Calculated properties

bare Rh(111), surface Rh atom (bonded to 9 Rh, and to Cl of the adsorbate; 0.1 Å above the adsorbate-free surface's top heavy atom; one of 6 alike) beside reacted Cl2 (split into 2 × Cl (on Rh)), coverage 1.01 per nm² by PBEsol ΔSCF on r2SCAN+rVV10 geometries (remark: other products may be lower) => core-level Rh 3d5/2 binding energy (from the Fermi level, calibrated to one measured line) 306.88 eV, core-level Rh 3d5/2 binding-energy shift (relative to the substrate's own line) -0.34 eV